According to r2SCAN meta-GGA, Ag$_{6}$AsPS$_{6}$ in R3 (+2.4% uniaxial deformation along [0001]) has a hole mass (harmonic mean over directions) of 0.578 m_e.

At the r2SCAN meta-GGA level, TiRuTe in F-43m (+3% biaxial strain in the (111) plane) shows a hole mass (harmonic mean over directions) of 0.513 m_e, an energy relative to the unstrained cell of 22.85 meV/atom and a mean in-plane stress, positive in tension of 6.371 GPa.

According to DFT (PBEsol), Al$_{6}$P$_{4}$SbAs in Cm (remark: doubtful) has a hole mass (harmonic mean over directions) of 0.463 m_e.

According to DFT (PBE), Zr$_{7}$Ba$_{2}$O$_{16}$ in R$\bar{3}$ has a hole mass (harmonic mean over directions) of 2.555 m_e.

According to DFT (PBEsol), silicon(IV) oxide (SiO$_{2}$) in Cc (-1.2% uniaxial deformation along [010]) (remark: doubtful) has a hole mass (harmonic mean over directions) of 2.396 m_e.

At the PBE+D3 level, AlGaO$_{3}$ in R3 ((0001) biaxial strain, ε = +3%) shows a hole mass (harmonic mean over directions) of 1.553 m_e.

At the DFT (PBE) level, Li$_{3}$RbO$_{2}$ in P$\bar{3}$m1 shows a hole mass (harmonic mean over directions) of 6.512 m_e.

According to GLLB-SC, Hf2ZrTiO8 in Cm (-3% biaxial strain in the (010) plane) (remark: doubtful) has a hole mass (harmonic mean over directions) of 3.129 m_e.

According to mBJ, Ge$_{3}$Si$_{3}$N$_{8}$ in P$\bar{6}$ ((0001) biaxial strain, ε = -2.25%) has a hole mass (harmonic mean over directions) of 1.520 m_e.

According to DFT (PBE), a sheet of W2Se3S (+3% uniaxial strain along a shortest lattice vector, other dimensions held) has a hole mass (harmonic mean over directions) of 0.415 m_e, an energy relative to the unstrained cell of 9.948 meV/atom and a uniaxial stress, positive in tension of 3.336 N/m.

At the DFT (PBEsol) level, Li$_{2}$NaRbO$_{2}$ in Pmn2$_{1}$ (+2.4% uniaxial deformation along [001]) shows a hole mass (harmonic mean over directions) of 1.828 m_e, an energy relative to the unstrained cell of 0.437 meV/atom and a uniaxial stress, positive in tension of 0.595 GPa.

At the PBE+D3(BJ) level, magnesium germanium diarsenide (MgGeAs$_{2}$) in I$\bar{4}$2d shows a hole mass (harmonic mean over directions) of 0.124 m_e.

At the DFT-LDA level, TiZrMn$_{2}$O$_{6}$ in R3 (remark: not the ground state) shows a hole mass (harmonic mean over directions) of 2.054 m_e and a largest spin moment on one atom of 4.701 μB.

According to DFT (PBEsol), NbInC$_{2}$ in P6$_{3}$mc ((11$\bar{2}$0) biaxial strain, ε = +1.2%) (remark: doubtful) has a hole mass (harmonic mean over directions) of 0.870 m_e.

According to DFT (PBEsol), AlIn$_{3}$N$_{4}$ in Cm ((001) biaxial strain, ε = -0.75%) has a hole mass (harmonic mean over directions) of 0.186 m_e, an energy relative to the unstrained cell of 1.201 meV/atom and a mean in-plane stress, positive in tension of -1.779 GPa.

According to LAK, ditantalum pentoxide (Ta$_{2}$O$_{5}$) in Cm has a hole mass (harmonic mean over directions) of 2.312 m_e.

According to DFT (PBEsol), NaLaS2 in R-3m (on the lattice of NaLuS2) has a hole mass (harmonic mean over directions) of 0.716 m_e.

According to PBE+D3(BJ), SnMgO$_{2}$ in Pm (at p = 2.5 GPa) (remark: doubtful) has a hole mass (harmonic mean over directions) of 2.513 m_e.

According to DFT (PBEsol), GeHfO4 in P21/m (+1.5% uniaxial strain along [100]) (remark: doubtful: the cell may not be fully relaxed) has a hole mass (harmonic mean over directions) of 3.008 m_e, an energy relative to the unstrained cell of 0.385 meV/atom and a uniaxial stress, positive in tension of 0.184 GPa.

According to DFT (PBEsol), GeSi$_{2}$O$_{6}$ in C222 (+1.6% biaxial (010) strain at constant perpendicular cell length) (remark: doubtful) has a hole mass (harmonic mean over directions) of 2.840 m_e.

According to DFT (PBEsol), Al$_{5}$Ga$_{3}$N$_{8}$ in Cm ((001) biaxial strain, ε = -1.5%) has a hole mass (harmonic mean over directions) of 0.641 m_e, an energy relative to the unstrained cell of 6.162 meV/atom and a mean in-plane stress, positive in tension of -6.053 GPa.

At the PBE+D3(BJ) level, SnSSe in Cm ((001) biaxial strain, ε = +2%) (remark: doubtful) shows a hole mass (harmonic mean over directions) of 0.755 m_e.

At the PBEsol+D3 level, Ga3AlN4 in Pm shows a hole mass (harmonic mean over directions) of 0.492 m_e.

At the GLLB-SC level, GeSiO$_{4}$ in C222$_{1}$ (under uniaxial strain of +2% in the [001] direction, other dimensions fixed) shows a hole mass (harmonic mean over directions) of 3.022 m_e.

At the DFT (PBEsol) level, double perovskite MoZnBa$_{2}$O$_{6}$ (-2.25% biaxial (001) strain at constant perpendicular cell length) (remark: doubtful) shows a hole mass (harmonic mean over directions) of 0.737 m_e.

At the DFT (PBE) level, Zn$_{3}$Cd$_{2}$MgO$_{6}$ in P3m1 ((0001) biaxial strain, ε = +1%) shows a hole mass (harmonic mean over directions) of 0.538 m_e.

At the DFT (PBE) level, zinc orthosilicate phase II (+1.5% biaxial (001) strain at constant perpendicular cell length) (remark: doubtful) shows a hole mass (harmonic mean over directions) of 3.168 m_e.

At the DFT (PBE) level, In$_{3}$Ru in P4$_{2}$/mnm (-1.5% uniaxial deformation along [110]) (remark: doubtful: the gap is so narrow that the bands may be inverted) shows a hole mass (harmonic mean over directions) of 0.255 m_e.

According to DFT-LDA, Sc$_{2}$SrB$_{2}$O$_{7}$ in R32 (keeping the BaSc$_{2}$B$_{2}$O$_{7}$ lattice) (remark: doubtful) has a hole mass (harmonic mean over directions) of 4.746 m_e.

According to DFT (PBE), Si$_{2}$GeN$_{4}$ in P2$_{1}$/m (-2% uniaxial deformation along [010]) (remark: doubtful) has a hole mass (harmonic mean over directions) of 1.165 m_e.

At the r2SCAN meta-GGA level, SnAl$_{2}$Ga$_{2}$O$_{8}$ in C2/m (+2% biaxial (100) strain at constant perpendicular cell length) (remark: doubtful) shows a hole mass (harmonic mean over directions) of 3.210 m_e and an energy relative to the unstrained cell of 12.88 meV/atom.

At the DFT (PBEsol) level, ZnCdSSe in P3m1 shows a hole mass (harmonic mean over directions) of 0.261 m_e.